DFT results

| Crystal | System | Method | Remark | Result |
|---|---|---|---|---|
| gaseous AsCl2(OtBu) | name: (tert-butoxy)dichloroarsine | ωB97M-V//ωB97X-D3(BJ) | - | contribution of chlorine 3p atomic orbitals to the molecular orbital that loses an electron on vertical ionization 47 %; contribution of arsenic 4p atomic orbitals to the molecular orbital that loses an electron on vertical ionization 20 %; contribution of arsenic 4s atomic orbitals to the molecular orbital that loses an electron on vertical ionization 14 %; contribution of oxygen 2p atomic orbitals to the molecular orbital that loses an electron on vertical ionization 10 %; contribution of carbon 2p atomic orbitals to the molecular orbital that loses an electron on vertical ionization 6 %; rms radius of the orbital vacated by ionization without geometry relaxation 2.2 angstrom |
| gaseous CCl4 | name: carbon tetrachloride | ωB97M-V//ωB97X-D3(BJ) | - | contribution of chlorine 3p atomic orbitals to the molecular orbital that loses an electron on vertical ionization 100 %; rms radius of the orbital vacated by ionization without geometry relaxation 2.1 angstrom |
| gaseous SiH2MeCl | name: chloro(methyl)silane | ωB97M-V//ωB97X-D3(BJ) | - | contribution of chlorine 3p atomic orbitals to the molecular orbital that loses an electron on vertical ionization 53 %; contribution of carbon 2p atomic orbitals to the molecular orbital that loses an electron on vertical ionization 25 %; contribution of hydrogen 1s atomic orbitals to the molecular orbital that loses an electron on vertical ionization 13 %; contribution of silicon 3p atomic orbitals to the molecular orbital that loses an electron on vertical ionization 5 %; rms radius of the orbital vacated by ionization without geometry relaxation 1.9 angstrom |
| gaseous GeF2Cl2 | name: dichlorodifluorogermane | ωB97M-V//ωB97X-D3(BJ) | - | contribution of chlorine 3p atomic orbitals to the molecular orbital that loses an electron on vertical ionization 99 %; rms radius of the orbital vacated by ionization without geometry relaxation 2.0 angstrom |
| gaseous GeCl2(NEt2) | name: dichloro(diethylamido)germanium | ωB97M-V//ωB97X-D3(BJ) | spin-contaminated | contribution of chlorine 3p atomic orbitals to the molecular orbital that loses an electron on vertical ionization 29 %; contribution of germanium 4p atomic orbitals to the molecular orbital that loses an electron on vertical ionization 28 %; contribution of germanium 4s atomic orbitals to the molecular orbital that loses an electron on vertical ionization 27 %; contribution of nitrogen 2p atomic orbitals to the molecular orbital that loses an electron on vertical ionization 9 %; rms radius of the orbital vacated by ionization without geometry relaxation 1.9 angstrom |
| gaseous Ta(CF3)Cl4 | name: tetrachloro(trifluoromethyl)tantalum | ωB97M-V//ωB97X-D3(BJ) | - | contribution of chlorine 3p atomic orbitals to the molecular orbital that loses an electron on vertical ionization 37 %; contribution of fluorine 2p atomic orbitals to the molecular orbital that loses an electron on vertical ionization 24 %; contribution of carbon 2p atomic orbitals to the molecular orbital that loses an electron on vertical ionization 16 %; contribution of tantalum 5d atomic orbitals to the molecular orbital that loses an electron on vertical ionization 11 %; contribution of carbon 2s atomic orbitals to the molecular orbital that loses an electron on vertical ionization 8 %; rms radius of the orbital vacated by ionization without geometry relaxation 2.1 angstrom |
| gaseous BMeCl2 | name: dichloro(methyl)borane | ωB97M-V//ωB97X-D3(BJ) | - | contribution of chlorine 3p atomic orbitals to the molecular orbital that loses an electron on vertical ionization 97 %; rms radius of the orbital vacated by ionization without geometry relaxation 1.9 angstrom |
| gaseous B(CF3)Cl2 | name: dichloro(trifluoromethyl)borane | ωB97M-V//ωB97X-D3(BJ) | - | contribution of chlorine 3p atomic orbitals to the molecular orbital that loses an electron on vertical ionization 59 %; contribution of fluorine 2p atomic orbitals to the molecular orbital that loses an electron on vertical ionization 20 %; contribution of carbon 2p atomic orbitals to the molecular orbital that loses an electron on vertical ionization 10 %; contribution of carbon 2s atomic orbitals to the molecular orbital that loses an electron on vertical ionization 4 %; rms radius of the orbital vacated by ionization without geometry relaxation 2.0 angstrom |
| gaseous GaCl2(OH) | name: dichloro(hydroxo)gallium | ωB97M-V//ωB97X-D3(BJ) | - | contribution of chlorine 3p atomic orbitals to the molecular orbital that loses an electron on vertical ionization 98 %; rms radius of the orbital vacated by ionization without geometry relaxation 2.1 angstrom |
| gaseous B2Cl4 | name: diboron tetrachloride | ωB97M-V//ωB97X-D3(BJ) | - | contribution of chlorine 3p atomic orbitals to the molecular orbital that loses an electron on vertical ionization 72 %; contribution of boron 2p atomic orbitals to the molecular orbital that loses an electron on vertical ionization 17 %; contribution of boron 2s atomic orbitals to the molecular orbital that loses an electron on vertical ionization 7 %; weight of the vertical-ionisation hole orbital outside the span of the occupied free-atom shells 4 %; rms radius of the orbital vacated by ionization without geometry relaxation 2.2 angstrom |
| gaseous GeHMeCl2 | name: dichloro(methyl)germane | ωB97M-V//ωB97X-D3(BJ) | - | contribution of chlorine 3p atomic orbitals to the molecular orbital that loses an electron on vertical ionization 59 %; contribution of carbon 2p atomic orbitals to the molecular orbital that loses an electron on vertical ionization 21 %; contribution of hydrogen 1s atomic orbitals to the molecular orbital that loses an electron on vertical ionization 14 %; rms radius of the orbital vacated by ionization without geometry relaxation 2.2 angstrom |
| gaseous CoOCl | name: chlorooxocobalt | ωB97M-V//ωB97X-D3(BJ) | spin-contaminated | contribution of chlorine 3p atomic orbitals to the molecular orbital that loses an electron on vertical ionization 82 %; contribution of cobalt 3d atomic orbitals to the molecular orbital that loses an electron on vertical ionization 14 %; rms radius of the orbital vacated by ionization without geometry relaxation 1.4 angstrom |
| gaseous HfCl3(OSiH3) | name: trichloro(siloxo)hafnium | ωB97M-V//ωB97X-D3(BJ) | - | contribution of chlorine 3p atomic orbitals to the molecular orbital that loses an electron on vertical ionization 34 %; contribution of oxygen 2p atomic orbitals to the molecular orbital that loses an electron on vertical ionization 33 %; contribution of hydrogen 1s atomic orbitals to the molecular orbital that loses an electron on vertical ionization 24 %; contribution of silicon 3p atomic orbitals to the molecular orbital that loses an electron on vertical ionization 7 %; rms radius of the orbital vacated by ionization without geometry relaxation 2.6 angstrom |
| gaseous SiCl2 | name: silicon dichloride | ωB97M-V//ωB97X-D3(BJ) | - | contribution of chlorine 3p atomic orbitals to the molecular orbital that loses an electron on vertical ionization 39 %; contribution of silicon 3s atomic orbitals to the molecular orbital that loses an electron on vertical ionization 36 %; contribution of silicon 3p atomic orbitals to the molecular orbital that loses an electron on vertical ionization 22 %; rms radius of the orbital vacated by ionization without geometry relaxation 1.8 angstrom |